DFT results

YTaO4 (yttrium tantalate) in I41/amd; HSE06; ρ 6.326 g cm⁻³; mean nearest-neighbor separation 1.915 Å; unit-cell parameter a 7.246 Å; unit-cell parameter c 6.676 Å; average distance from Ta to its 4 nearest neighbors 1.843 Å; vs measured: YTaO4 (phase not stated): density = 7.5 g/cm³ (Nb-activated phosphor)
Al7Ti6 in R-3m, substitutional germanium impurity at the aluminum site (GeAl) (6-fold site), 1 out of 28; TM (remark: doubtful: it includes the strain energy of another functional's geometry); energy of substitution -0.02 eV
Rb2CrCl4 (rubidium tetrachlorochromate(II)) in I4/mmm, (100) slab, 12.4 Å thick film; r²SCAN; density of electronic states g(E) within roughly 0.2 eV on either side of the Fermi level 0.103 states/eV per atom; degree of spin polarisation around EF 100 %; maximum atom-resolved spin moment 3.671 μ_B
Ti2HfO6 in P1; HSE06; unit-cell parameter a 14.42 Å; cell parameter along the b axis 3.062 Å; unit-cell parameter c 4.766 Å
TiNi2CuAl2 in Amm2, neutral Cu-on-Ti antisite, 24-atom cell; HSE06; density of electronic states g(E) within roughly 0.4 eV on either side of the Fermi level 0.406 states/eV per atom
InTlKF7 in Amm2; PBE0; theoretical band-gap energy 5.42 eV
W3NbS6Se2 in Imm2, neutral sulfur vacancy (VS) (next to 1 Nb and 2 W), 24-atom supercell; rev-vdW-DF2; density of electronic states g(E) within roughly 0.4 eV on either side of the Fermi level 0.285 states/eV per atom
2H-barium nickelate in P63/mmc, substitutional titanium impurity at the nickel site (TiNi), 1 out of 6; evGW0@r²SCAN; theoretical width of the largest electronic gap close to EF 3.577 eV; theoretical occupied-unoccupied gap 3.577 eV
CuTa2O6 in P-1, (100) surface, 7.3 Å film; r²SCAN (remark: not the ground state); theoretical band-gap energy 1.13 eV; vs measured: bulk CuTa2O6 (phase not stated): band gap = 2.4 eV (approximate)
In3Y6O2 in I4/mmm, (101) slab, 9.1 Å thick film; HSE06; theoretical band-gap energy 0.00 eV
RhCoNb6 in Pm-3; HISS; density of electronic states g(E) within roughly 0.4 eV on either side of the Fermi level 0.502 states/eV per atom
La3RhPt2In3 in P-62m, (10-10) surface, 19.9 Å film; PBEsol; density of electronic states g(E) within roughly 0.2 eV on either side of the Fermi level 0.713 states/eV per atom